Crystal	Functional	Remark	E_ads at the step foot (vs. free atom, negative = bound) [eV]
a single Pd adatom at an A step (with a square microfacet) of Rh(111)	PBEsol	the same calculation in r2SCAN+rVV10 missed its lab check on metal adatoms	-4.648
adsorbed W monomer at a type-B step (triangular microfacet) on Os(0001)	PBEsol	the same calculation in r2SCAN+rVV10 missed its lab check on metal adatoms	-8.394